When ZrAgGa₂ intermetallic (space group P4/mmm, no. 123) (external pressure of 1.5 GPa) is calculated with r²SCAN, the length of lattice vector a is 4.191 angstrom, the lattice constant c is 3.937 angstrom, the crystal density is 8.132 g/cm3, the mean NN distance is 2.875 angstrom, the shortest bond length from Ag to its first coordination sphere is 2.875 angstrom and the first-shell Ag bond distance (max.) is 2.963 angstrom.